Computed values

1. VCsS₂ in C2/c: DFT-PBEsol bulk elastic modulus 20 GPa